Calculated properties

With PBEsol, we obtain for the (100) surface of HfO2 (P42/nmc) (5.3 Å film) a calculated bandgap of 2.56 eV. In experiments on bulk HfO2 (phase not stated), the band gap is 5.8 eV (approximate value).